TiVO4 in P21/c by LAK -> net magnetization 0.17 Bohr magnetons per atom
Al$_2$Ir in I4/mcm, cell parameters taken from Al$_2$Cu by WC -> net magnetization 0.00 Bohr magnetons per atom
MnSe in P63/mmc, on the lattice of MnTe by DFT-PBE -> net magnetization 0.00 Bohr magnetons per atom
NiO$_6$Pr$_2$Ti in Fm-3m, at a pressure of 8 GPa by RPBE+U -> net magnetization 0.60 Bohr magnetons per atom
Co$_2$Fe$_2$YZr in Imm2 by DFT (LDA) -> net magnetization 0.71 Bohr magnetons per atom
Co$_2$MnPd in P4mm, uniaxial [001] strain of -0.75% by DFT-PBE -> net magnetization 1.75 Bohr magnetons per atom
NiAs-type CrAs in P63/mmc by DFT-PBE -> net magnetization 1.14 Bohr magnetons per atom; vs expt.: CrAs (zincblende, F-43m): saturation moment per atom 1.5 μB (film, 300 K, epitaxial on GaAs(001), field in plane, SQUID magnetometry)
Ta2MnFe in P4/mmm by WC -> net magnetization 0.19 Bohr magnetons per atom
ordered FeGe$_{0.5}$Si$_{0.5}$ in P2$_1$ by DFT-PBE -> net magnetization 0.50 Bohr magnetons per atom; vs expt.: FeGe0.5Si0.5 (alloy, P213): saturation moment per atom 0.1 μB (polycrystal, spontaneous moment)
FePtPd6 in Cmcm, on the lattice of FePtNi6 by DFT-PBEsol -> net magnetization 0.52 Bohr magnetons per atom
Al$_3$CoNi$_2$ in P4/mmm, +2% equibiaxial strain in (001), other strain components zero by DFT-PBEsol -> net magnetization 0.07 Bohr magnetons per atom
Ba$_2$FO$_3$V in P4/nmm by DFT-r2SCAN -> net magnetization 0.29 Bohr magnetons per atom
Pb2HfRuO6 in P4/mmm by DFT-PBE -> net magnetization 0.20 Bohr magnetons per atom
CoF$_{11}$NaZr$_2$ in C2/m by DFT-PBEsol -> net magnetization 0.20 Bohr magnetons per atom
MnS$_2$Zn in P-3m1, cell parameters taken from MnZnSe$_2$ by DFT-r2SCAN -> net magnetization 1.25 Bohr magnetons per atom
ordered Cr$_2$S$_{1.5}$Se$_{1.5}$ in R3, uniaxial [0001] strain of +1.6% by DFT-PBE -> net magnetization 0.00 Bohr magnetons per atom